Calculated properties

At the LDA+U level, TiSi2GeO8 (space group No. 2) shows an average electron effective mass of 1.62 m_e. At the GGA-PBE level, ordered In0.2Ga0.8N (space group No. 160) shows an average electron effective mass of 0.09 m_e. According to PBE+D3(BJ), ordered InSe0.75S0.25 (space group No. 160) (-0.8% biaxial strain in the (0001) plane) has an average electron effective mass of 0.07 m_e. According to r²SCAN+rVV10, Cu2ScAlO4 (space group P-3m1) has an average electron effective mass of 0.63 m_e.